We ran r2SCAN+rVV10 on the (0001) surface of SrAg2Te2 (P-3m1) (ending in Ag over Te) and found that its height of occupied surface states above the valence-band maximum (VBM) is 0.12 eV and its half the trace of the surface stress tensor (tensile positive) is -0.8 N/m.
We ran r2SCAN+rVV10 on CaFe2O4-type BaDy$_2$S$_4$(001) surface (S-terminated, with BaS beneath) (remark: 4f levels left out) and found that its height of occupied surface states above the valence-band maximum (VBM) is 0.15 eV and its half the trace of the surface stress tensor (tensile positive) is 0.3 N/m.
We ran r2SCAN meta-GGA on a (11$\bar{1}$) slab of Ba$_2$V$_2$O$_7$ (barium vanadium oxide) (C2/m) (terminated by 2 O, with V beneath) and found that its height of occupied surface states above the valence-band maximum (VBM) is 0.32 eV and its half the trace of the surface stress tensor (tensile positive) is 1.8 N/m.
We ran r2SCAN meta-GGA on a (110) slab of MgScRhO$_4$ (magnesium scandium rhodium oxide) (Imma) (terminated by half a layer of Mg, with 2 O beneath) and found that its height of occupied surface states above the valence-band maximum (VBM) is 0.15 eV, its energy separation of unfilled surface states below the conduction-band bottom is 0.37 eV and its half the trace of the surface stress tensor (tensile positive) is 0.3 N/m.